Calculated properties

Compound; Symmetry; Functional; Number of electrons in occupied 5p states per Ba atom; Centre of gravity of the occupied Ba 5p states with respect to the Fermi energy [eV]; Number of electrons in occupied 3d states per Fe atom; Centre of gravity of the occupied Fe 3d states with respect to the Fermi energy [eV]; Number of electrons in occupied 2p states per O atom; Centre of gravity of the occupied O 2p states with respect to the Fermi energy [eV]
Ba4 Fe3 O10; I4/mmm; r2SCAN+U; 5.9; -10.42; 5.7; -5.89; 5.2; -2.15